formula, space group, case, functional, remark, substitution energy E_sub [eV]
MgPbSe2, C2/m, "Se-site P (PSe) (next to 3 Mg and 3 Pb), 1 in 16", AM05, doubtful: it includes the strain energy of another functional's geometry, 2.00